MgSc$_2$Au [P4/mmm], neutral Mg on the Au site (Mg$_\text{Au}$), 32-atom cell, from the pure elements by r2SCAN+D3(BJ) → defect formation energy 1.91 eV
Y$_3$InN$_2$ [P6$_3$/mmc], neutral interstitial Y (Y$_\text{i}$), 36-atom cell, from the pure elements by DFT-r2SCAN → defect formation energy 1.35 eV
Cu$_2$HgO$_4$ [I4$_1$/amd], neutral vacancy on the Hg sublattice (V$_\text{Hg}$), 28-atom cell, from the pure elements by DFT-r2SCAN → defect formation energy 3.39 eV
SiO2 [Pmma], neutral O vacancy (site 1 of 4), 36-atom cell, Si-rich by DFT-PBEsol → defect formation energy 1.58 eV
CuMnSeTe [Cm], neutral Mn on the Cu site (Mn$_\text{Cu}$), 32-atom cell, from the pure elements by PET-OMat-S (machine-learned potential) → defect formation energy -0.17 eV
CdZn$_7$Se$_2$Te$_6$ [Pmm2], neutral vacancy on the Zn sublattice (V$_\text{Zn}$) (site 5 of 5), 32-atom cell, from the pure elements by vdW-DF-C09 (remark: doubtful: it includes the strain energy of another functional's geometry) → defect formation energy 2.08 eV
CdSnAs$_2$ [P$\bar{4}$m2], neutral As on the Sn site (As$_\text{Sn}$), 32-atom cell, from the pure elements by DFT-PBEsol (remark: doubtful) → defect formation energy 1.06 eV
RbSnBi [P6$_3$mc], neutral vacancy on the Sn sublattice (V$_\text{Sn}$), 24-atom cell, from the pure elements by DFT-HSE06 (remark: doubtful: it includes the strain energy of another functional's geometry) → defect formation energy 1.53 eV
Y5SiSe4 [I4/m], neutral Y vacancy (next to 5 Se and 1 Si), 30-atom cell, from the pure elements by DFT-HSE06 (remark: doubtful: it includes the strain energy of another functional's geometry) → defect formation energy 1.73 eV
CsMg$_3$CdAs$_3$ [Pmm2], neutral F interstitial (F$_\text{i}$), 32-atom cell, from the pure elements by PET-MAD-S 1.6 (machine-learned potential) → defect formation energy -3.50 eV
6H-ZnS [P63mc], neutral S vacancy (site 2 of 3), 36-atom cell, Zn-rich by SevenNet-l3i5 (machine-learned potential) → defect formation energy 2.31 eV
Sn$_2$GeTe$_4$ [P$\bar{1}$], neutral vacancy on the Te sublattice (V$_\text{Te}$) (5-fold site), 35-atom cell, from the pure elements by DFT-PBEsol → defect formation energy 1.01 eV
ScHf$_3$Ir$_{12}$ [P4/mmm], neutral vacancy on the Hf sublattice (V$_\text{Hf}$) (site 2 of 2), 32-atom cell, from the pure elements by MACE-MPA-0 (machine-learned potential) → defect formation energy 5.72 eV
CdZn$_3$S$_3$Se [Amm2], neutral Zn on the Cd site (Zn$_\text{Cd}$), 32-atom cell, from the pure elements by DFT-PBEsol → defect formation energy -0.56 eV
Ti$_3$SiGe$_2$ [P6$_3$/mmc], neutral vacancy on the Ti sublattice (V$_\text{Ti}$) (next to 6 Ge), 36-atom cell, from the pure elements by DFT-PBEsol → defect formation energy 3.02 eV
Al$_2$PAs [P$\bar{4}$m2], neutral vacancy on the As sublattice (V$_\text{As}$), 32-atom cell, from the pure elements by DFT-r2SCAN → defect formation energy 4.30 eV
Na$_2$BiInSe$_4$ [P2/m], neutral Na on the In site (Na$_\text{In}$), 32-atom cell, from the pure elements by DFT-PBEsol → defect formation energy 0.99 eV
Fe8Zn [I4/mmm], neutral Zn-on-Fe antisite (14-fold site), 27-atom cell, Zn-rich by DFT-PBEsol → defect formation energy -0.03 eV
TiRuSi [Pnma], neutral Ti on the Si site (Ti$_\text{Si}$), 24-atom cell, from the pure elements by rSCAN (remark: doubtful: it includes the strain energy of another functional's geometry) → defect formation energy 2.11 eV
Pt$_2$Pd$_8$Sn [P$\bar{1}$], neutral Sn on the Pt site (Sn$_\text{Pt}$), 33-atom cell, from the pure elements by optB88-vdW (remark: doubtful: it includes the strain energy of another functional's geometry) → defect formation energy -0.97 eV
Ba$_3$ScTi$_2$O$_9$ [P$\bar{3}$m1], neutral vacancy on the Ti sublattice (V$_\text{Ti}$), 30-atom cell, from the pure elements by SOGGA (remark: doubtful: it includes the strain energy of another functional's geometry) → defect formation energy 16.53 eV
In$_3$Al$_2$P$_5$ [Cm], neutral Al on the In site (Al$_\text{In}$) (site 2 of 3), 30-atom cell, from the pure elements by DFT-HSE06 (remark: doubtful: it includes the strain energy of another functional's geometry) → defect formation energy -0.72 eV
Cd$_5$Zn$_3$Se$_6$Te$_2$ [R3m], neutral Cd on the Te site (Cd$_\text{Te}$) (next to 4 Cd), 48-atom cell, from the pure elements by DFT-PBEsol (remark: doubtful: it relaxed to a cell whose proportions differ from the given one's by over 8%) → defect formation energy 2.07 eV
TiNb$_2$As [P1], neutral vacancy on the Nb sublattice (V$_\text{Nb}$) (14-fold site), 32-atom cell, from the pure elements by DFT-HSE06 (remark: doubtful: it includes the strain energy of another functional's geometry) → defect formation energy 3.46 eV
Cs$_2$AgAs [Cmcm], neutral Cu interstitial (Cu$_\text{i}$), 32-atom cell, from the pure elements by DFT-PBEsol (remark: doubtful) → defect formation energy 1.74 eV
BaAuAl6 [P4/mmm], neutral Al vacancy (5-fold site), 32-atom cell, from the pure elements by DFT-r2SCAN → defect formation energy 1.51 eV
Ba$_3$Cu$_4$P$_4$ [P$\bar{3}$m1], neutral B interstitial (B$_\text{i}$), 33-atom cell, from the pure elements by DFT-HSE06 (remark: doubtful: it includes the strain energy of another functional's geometry) → defect formation energy -0.48 eV
BaYSe$_2$F [P4/mmm], neutral vacancy on the Y sublattice (V$_\text{Y}$), 30-atom cell, from the pure elements by DFT-PBEsol → defect formation energy 8.49 eV
GaAl6PAs6 [R3m], neutral As-on-Al antisite (site 3 of 6), 42-atom cell, from the pure elements by OFR2 (remark: doubtful: it includes the strain energy of another functional's geometry) → defect formation energy 2.47 eV
Hf$_3$Ti$_2$C$_2$N$_3$ [Imm2], neutral vacancy on the C sublattice (V$_\text{C}$) (next to 2 Hf and 4 Ti), 50-atom cell, from the pure elements by DFT-PBEsol → defect formation energy 0.92 eV
La3ScO [Pm-3m], neutral La vacancy, 35-atom cell, from the pure elements by DFT (LDA) (remark: doubtful: it includes the strain energy of another functional's geometry) → defect formation energy 2.67 eV
Hf$_5$MoSi$_4$ [P4/m], neutral interstitial Hf (Hf$_\text{i}$), 30-atom cell, from the pure elements by DFT-r2SCAN → defect formation energy 4.46 eV